| compound | space group | case | method | remark | result |
|---|---|---|---|---|---|
| OH-terminated amorphous TiO2 (4.1 OH nm⁻²) | - | reaction O-H* + HfCp2Cl2 → O-Hf(C5H5)Cl2* + CpH (with further changes of bonds; HfCp2Cl2 = dichlorobis(cyclopentadienyl)hafnium), surface cell area 1.46 nm² | rev-vdW-DF2//r2SCAN+rVV10 | r2SCAN+rVV10 missed its lab check on barriers; one patch of a glass that a learned potential made | activation energy from the adsorbed state 0.72 eV; ΔE_TS (vs. separated reactants) -0.46 eV |
| C-substituted SiGe (F-43m, 0.926% C occupancy on the Ge site, 2.2×10²⁰ cm⁻³) | - | ordered alloy, neutral dopants in a periodic supercell, undoped r2SCAN lattice parameters, without SOC | TASK on r2SCAN geometries | not checked against measurements | energy shift of the top of the valence band on doping, with the cores of the host atoms lined up -0.007 eV; Bloch spectral weight of the VB edge 98 %; projection of the VBM state onto C 0.4 %; CBM energy of the doped crystal relative to the pristine CBM, after alignment at the host cores -0.012 eV; spectral weight P_Km(k) of the conduction band edge state 97 %; C share of the CB edge 0.3 % |
| transfer of one CH3CH(CH3)O ligand from adsorbed Ti(CH3CH(CH3)O)(NH2) onto the N/Ti-terminated TiN(100) surface to leave adsorbed Ti(NH2) | - | - | rev-vdW-DF2 | the saddle has no imaginary mode on a rigid slab | Ti-O bond length in the transition state (breaking bond) 3.79 angstrom; Bader charge on the adsorbate in the transition state (net) -0.03 e; ZPE(TS) − ZPE(reactant state) -0.02 eV |
| silylation channel of the gas-phase MoF6 + SiH4 reaction leading to Mo(SiH3)F5 + HF | - | - | PBE0-D3(BJ) on a saddle from the learned potential OrbMol-v2 | not checked against measurements; DFT didn't confirm this saddle | singlet TS electronic energy with respect to the isolated reactants 165.7 kJ/mol |
| pristine Ru(0001) | - | S atom (in CH3S; bonded to C, and to 3 Ru of the surface) of reacted MeSH (split into CH3S (on Ru) and H (on Ru)), surface coverage 0.99 nm⁻² | r2SCAN ΔSCF on r2SCAN+rVV10 geometries | not checked against measurements; other products may be lower | core-level S 2p3/2 binding-energy shift (relative to S bonded to H and C in gaseous MeSH, after adding the adsorbate-free surface's work function) -1.53 eV; initial-state part of the S 2p3/2 shift (relative to S bonded to H and C in gaseous MeSH, after adding the adsorbate-free surface's work function) 2.48 eV; final-state (screening) part of the S 2p3/2 shift (relative to S bonded to H and C in gaseous MeSH, after adding the adsorbate-free surface's work function) -4.01 eV |
| orthorhombic ZrO2 (space group Pbca, antipolar) | - | epitaxially strained to the (111) plane of the polar phase at +3% biaxial strain, in its own lowest-energy orientation | DFT (PBEsol) | not checked against measurements | energy above the polar Pca2_1 film 7.1 meV per formula unit |
| amorphous 1:1:2 indium-gallium-zinc oxide | - | Zn atom (bonded to 5 O; to 4 O without the defect; 2.55 Å from the defect) at interstitial H (charge -1; as a hydroxyl; nearest metals Zn at 2.5 Å, Zn at 2.6 Å, Ga at 2.9 Å, In at 3.4 Å and Ga at 3.5 Å) | r2SCAN meta-GGA | not checked against measurements; a learned potential made the glass; metals trap two of the electrons, and in HSE06 such forms are almost never as stable as charge +1; without the cell's charged background, about 0.2 eV higher per unit of positive charge; with the core hole its sign may differ | initial-state contribution to the Zn 1s binding energy shift from the average over Zn atoms in the defect-free film 0.26 eV; initial-state Zn 1s core-level binding energy shift relative to the same atom in the defect-free structure -0.37 eV |
| OH-terminated amorphous Al2O3 (7.2 OH nm⁻²) | - | reaction O-H* + Hf(MeCp)2Me(OMe) → O-Hf(MeCp)2(OMe)* + CH4 (Hf(MeCp)2Me(OMe) = methoxo(methyl)bis(methylcyclopentadienyl)hafnium), 2.22 nm² supercell, gas pressure 10 Pa | transition-state theory on rev-vdW-DF2//r2SCAN+rVV10 | this method missed its lab check on sticking probabilities; includes a rearrangement of the surface; one patch of a glass that a learned potential made; the slab has a lower form | Arrhenius activation energy of the reaction from the adsorbed state at 250 °C 0.50 eV; log10(k/s⁻¹) from the adsorbed state at 250 °C 8.4 |
| lone Cl atom on a substrate-free pristine SiO2 bilayer with a hexagonal lattice | - | - | transition-state theory on r2SCAN+rVV10 | not checked against measurements; the atom probably desorbs more easily than it passes; rough, by a factor of ten or more; no tunnelling | decimal logarithm of the 25 °C crossing rate in s⁻¹ over the through-sheet barrier from the as-landed state 0.7; log10 of the prefactor for crossing the barrier through the sheet in s⁻¹ (from where it lands, 25 °C) 11.0; decimal logarithm of the 400 °C crossing rate in s⁻¹ over the through-sheet barrier from the as-landed state 6.5; log10 of the prefactor for crossing the barrier through the sheet in s⁻¹ (from where it lands, 400 °C) 11.0 |
| amorphous Si3N4 with 4.3 NH2 and 4.3 NH per nm² | - | reaction N-H* + Si2H6 → N-SiH2(SiH3)* + H2, 1.16 nm² cell, gas at 10 Pa | transition-state theory on optB88-vdW//r2SCAN+rVV10 | r2SCAN+rVV10 missed its lab check on sticking probabilities; a lower path may exist; its edge-sharing tetrahedra may be unusually reactive; one patch of a glass that a learned potential made; the slab has a lower form | Arrhenius activation energy of the reaction from the adsorbed state at 250 °C 1.32 eV; log10(k/s⁻¹) from the adsorbed state at 250 °C -1.2; log10 of the reverse rate constant in s⁻¹ at 250 °C -6.4; log10 of the fraction of impinging molecules that react at 250 °C -12.4 |
| titanium monocarbide | No. 225 | random substitution of carbon by hydrogen, 6% of C sites, equivalent to 2.9 per 100 total lattice sites, no thermal vibrations, isotropic average | PBEsol + Kubo-Greenwood | not checked against measurements | electrical resistivity in the T → 0 limit 163 μΩ·cm; specific residual resistivity of the defects ρ_0/c 57 μΩ cm per % of sites |
| Heusler Pd2ScAl | Fm-3m | - | RPBE + Boltzmann transport with electron-phonon scattering | the same calculation in r2SCAN missed its lab check on Hall coefficients for a constant mean free path; the lattice has imaginary phonons at 295 K in one or more functionals | ordinary low-field Hall coefficient R_H at 295 K (negative for electrons) 1.31 ×10⁻¹⁰ m³/C; μ_Hall (T = 295 K, e-ph scattering only) 6.1 cm²/Vs |
| monoclinic HfO2(010) sandwiched between TiN(001) electrodes | - | Hf atom (bonded to 6 O at 2.02 to 2.22 Å and 1 N at 2.59 Å; bonded to the added O; 2.6 Å into the monoclinic HfO2(010) from the electrode's outer plane) at interstitial O (2.1 Å into the monoclinic HfO2(010) from the electrode's outer plane) in a stack | r2SCAN ΔSCF | atoms' shifts narrowly missed their lab check; one small model of the interface; the stack has a lower, rebuilt form; includes a wider rearrangement of the stack; atoms move off their sites; a final state screened by an electron from the metal, up to 1 eV under the poorly screened one; the oxide's binding energies are probably too high | ΔBE (Hf 4f, Fermi-referenced solid minus vacuum-referenced HfF4 gas) -8.05 eV |
| molybdenum disilicide | No. 139 | stacking fault on the (110) plane, 1/4[1-11] shift, biaxially stretched by 2% parallel to the fault | r2SCAN meta-GGA | rough | expansion normal to the fault plane -0.11 angstrom |
| organosilicate glass (SiCOH) with CH3/Si = 1 (Si22C22O33H66 model) | - | one HCl molecule, single-cell bottleneck, center-to-nearest-atom distance 1.94 Å in the pristine glass, closest approach 1.60 Å between H and O | rev-vdW-DF2 on r2SCAN+rVV10 geometries | not checked against measurements; the glass is a bond-switching model; a lower path may be missing | bottleneck energy of the easiest permeation path through the glass, relative to the permeant in vacuum 0.47 eV; migration barrier from the lowest-energy site to the highest saddle point on the most favorable path through the glass 0.80 eV |
| pseudomorphic Re on Au(110) | - | - | DFT (PBEsol) | the same calculation in r2SCAN+rVV10 missed its lab check on wetting | ΔE_f (ML 3) per atom vs. unstrained bulk metal -0.20 eV |
| gaseous CH2=CMeCOOMe | - | name: methyl methacrylate | binary-encounter-Bethe (BEB) theory on Hartree-Fock orbitals with an ωB97M-V threshold | not checked against measurements | energy of the electron-impact ionisation cross-section maximum 84 eV |
| monoclinic hafnia | - | N–H complex (N_{i}–H_{i}), overall spin moment 0 μB when the defect charge is +2, 1 μB when it is +1, metastable arrangement when it is +1 | HSE06 hybrid DFT | one charge is never the lowest (negative U); the host also self-traps holes; such energies were too low in their lab check | vertical emission energy for radiative capture of a hole by the defect in charge state +1 3.91 eV |
| the second intermediate in the aqueous cleavage of the Si-Ge bond of Si(GeH3)(OH)2-GeH3 (a cluster model of SiGe) by HF with acetic acid | - | 3 further explicit waters, etchant at 1 mol/L, its parts already together, associative path; at this point: with the bond broken and a new group on the center | B3LYP-D4/C-PCM | - | interatomic distance r(Si-Ge) for the bond to the departing group 4.321 angstrom; new Si–F bond length 1.625 angstrom; entering group–reaction centre–leaving group bond angle 131 degrees |
| CH2CHC* → CHCHC* + H* reaction on Al3Ti(110) | - | - | non-spin-polarized r2SCAN+rVV10//rev-vdW-DF2 | the same calculation in rev-vdW-DF2 missed its lab check; these minima needn't be the lowest | forward reaction barrier relative to the local minimum directly before the TS 0.898 eV; reverse activation barrier from the local minimum immediately after the transition state 1.132 eV |
| polar orthorhombic HfO2 (space group 29) with cation-site Al at 6.25% and compensating O vacancies on 1.56% of the O sublattice | - | (001) film, -2% biaxial strain, Hf30Al2O63 SQS cell, homogeneous polarization switching via Pbcm with O crossing the cation planes | HSE06 on r2SCAN+rVV10 geometries | - | calculated E_g (at the transition state) 5.1 eV |
| OH-terminated amorphous Ta2O5 (4.7 OH nm⁻²) | - | reaction O-H* + MoO2Cl2 → O-MoOCl2(OH)* at a full inhibitor layer of bis(dimethylamino)dimethylsilane (bound by SiMe2(NMe2)2 + H* → SiC4H12N* + C2H7N; 3.1 per nm²), less one molecule per cell,, 1.27 nm² supercell, gas pressure 10 Pa | transition-state theory on rev-vdW-DF2//r2SCAN+rVV10 | not checked against measurements; one patch of a glass that a learned potential made; other bonds change too; the slab has a lower form; with estimated vibrations | log10(k/s⁻¹) from the adsorbed state at 400 °C 7.1 |
| α-cristobalite SiO2(101) surface with 4.9 single silanol groups per nm² | - | band of the antisymmetric C-H stretch of CH3 bonded to N (the 3rd highest in wavenumber of 3 such; 2 modes per cell) at the reacting site after the step O-H* + Mo(NtBu)2(NMe2)2 → O-Mo(NtBu)2(NMe2)* + HNMe2, 1.6 nm² surface cell | DFT (PBEsol) | such values missed their lab check in r2SCAN+rVV10; the product may have lower forms | intensity-weighted centroid of the harmonic frequencies 2954 cm^-1 |
| wurtzite zinc(II) oxide | No. 186 | substitutional Li on the Zn site (Li_{Zn}), energetically preferred configuration in each charge state | HSE06 hybrid DFT | unreliable, as a carrier is only weakly bound; not checked against measurements | slope of the defect formation energy versus biaxial strain in the (001) plane (tensile positive) for charge state 0 47 meV/%; strain sensitivity of the defect formation energy under [100] uniaxial tensile stress, signed minimum over orientations (q = 0) -4 meV/%; rate of change of the formation energy with uniaxial-stress tensile strain along [100], q = 0, highest value over orientations 22 meV/% |
| Cu2O(100) with a bridging OH density of 5.6 nm⁻², as a model of the native oxide on Cu | - | reaction O-H* + MoCl5 → O-MoCl4* + HCl at a full inhibitor layer of acetylacetone (enol) (bound by Hacac + OH* → C5H7O2* + H2O; 2.8 per nm²), less one molecule per cell,, surface cell area 1.43 nm² | r2SCAN+rVV10 | not checked against measurements; an unconfirmed saddle | ΔE_TS (vs. separated reactants) -1.75 eV; activation energy from the adsorbed state 0.97 eV; transition-state destabilization by the inhibitor (positive if raised), inhibited minus uninhibited surface at their respective best sites 0.49 eV |
| the reaction CH2C* → CHC* + H* on Al-terminated θ-CuAl2(001) | - | - | RPBE//rev-vdW-DF2 | - | barrier height from the adsorbed reactant to the transition state 1.49 eV |
| oxygen vacancy in amorphous In–Ga–Zn–O (In:Ga:Zn = 2:1:3) | - | structure 2, 162 atoms per cell | DD-PBE0 | a learned potential made the glass; not checked against measurements | trap depth below E_C of the (+2/0) level, with the energetically preferred site taken for each charge -0.05 eV |
| gaseous NBr | - | name: nitrogen monobromide | ωB97M-V//ωB97X-D3(BJ) | not checked against measurements; spin-contaminated | ionization energy without geometry relaxation 10.69 eV; negative-ion vertical detachment energy (ion made up of loosely held fragments) 3.19 eV |
| L12 TiRh3 | - | relaxed using the r2SCAN functional | r2SCAN meta-GGA | - | ρλ at constant λ 7.11 ×10⁻¹⁶ Ω m² |
| isolated neutral Ne–Fe atom pair | - | head-on impact, CM-frame energies, lowest electronic state obtained | scalar-relativistic PBE0 | not checked against measurements | distance of closest approach at 1000 eV 0.4039 angstrom; distance of closest approach at 3000 eV 0.2575 angstrom |
| Y-substituted wurtzite Al0.67Sc0.33N (12.5% cation-site substitution) | - | σ = 0, monodomain, single SQS configuration, Al26Sc16Y6N48 | r2SCAN+rVV10 | this method missed its lab check | piezoelectric coefficient d33 33.1 pm/V; piezoelectric coefficient d31 -12.3 pm/V; piezoelectric coefficient d15 -2.5 pm/V; effective d33,f of a film clamped by its substrate, along c 15.47 pm/V |
| Al | Fm-3m | free-standing 0.69 nm thick (111) film, 3 atomic layers, with 7.3 F atoms/nm² adsorbed in an ordered layer on the top face, 300 K, current along [10-1] | PBEsol on rescaled r2SCAN geometries | not checked against measurements; partly reconstructed from the ideal cut | ballistic conductance per unit width at E − E_F = -0.2 eV 13.1 G₀/nm; ballistic conductance per unit width at E − E_F = -0.1 eV 13.5 G₀/nm; ballistic conductance per unit width at E − E_F = +0.1 eV 14.0 G₀/nm; ballistic conductance per unit width at E − E_F = +0.2 eV 14.3 G₀/nm |